Calculated properties

Formula; Space group; System; Method; Remark; Result
tetragonal TaPt5Cu2; I4/mmm, no. 139; -; r²SCAN; -; "colour CIELAB (L*) 81; colour CIELAB (a*) 2; colour CIELAB (b*) -2; colour CIELAB (C*) 3"
tetragonal SrPt2SnSi; P4/nmm, no. 129; -; r²SCAN; -; "interband ε2 (3 eV) 5.4; interband ε2 (5 eV) 7.0"
MoPt2-type VPt2; Immm, no. 71; -; r²SCAN; -; "absorption of a small sphere in water (400 to 700 nm) 7.5 μm²/μm³; absorption of a small sphere in water (700 to 1350 nm) 3.0 μm²/μm³"
AgBrCl6; P-1; -; r²SCAN + spin-orbit coupling; -; "valence spin splitting 0.00 meV; valence spin splitting coefficient α 0.00 eV Å; conduction spin splitting 0.00 meV; conduction spin splitting coefficient α 0.00 eV Å"
monoclinic Ti2Se3S; Pm, no. 6; -; r²SCAN+rVV10; metallic, and in good metals electrons carry most of the heat; "bulk over shear modulus 1.46; longitudinal sound speed 3.88 km/s; transverse sound speed 2.32 km/s; mean sound speed 2.57 km/s; Debye temperature 276 K; minimum lattice thermal conductivity 0.62 W/(m K)"
tetragonal Ba3O(CO4); I4/mcm, no. 140; -; r²SCAN + spin-orbit coupling; -; r2SCAN gap with the coupling 4.20 eV
monoclinic Ca6Bi2AsP; P21/c, no. 14; -; r²SCAN+rVV10; -; mean electron mass 0.26 m_e
monoclinic YAlSe3; Pm, no. 6; -; r²SCAN+rVV10 shifted to the HSE06 gap; -; "refractive index at long wavelengths 2.39; electronic permittivity 5.72; refractive index at 589 nm 2.57; birefringence at long wavelengths 0.172; birefringence at 589 nm 0.287; onset of direct absorption at 1 per μm 2.49 eV"
monoclinic Ti6NbIn3; P21/m, no. 11; -; r²SCAN; -; "magnetisation 0.15 T; spin polarisation at Fermi level -11 %"
tetragonal ScPt2Cu; P4/mmm, no. 123; -; r²SCAN; -; theoretical band gap with spin-orbit coupling 0.00 eV
tetragonal Ba2YPd4Sn3; P-4m2, no. 115; 119Sn Mössbauer effect; r²SCAN; -; mean isomer shift against CaSnO3 or SnO2 1.82 mm/s
tetragonal Fe2NiPdN; P4/mmm, no. 123; -; r²SCAN; -; "mean Bader charge (Fe) 0.88 e; mean Bader charge (Ni) 0.36 e; mean Bader charge (Pd) -0.66 e; mean Bader charge (N) -1.45 e"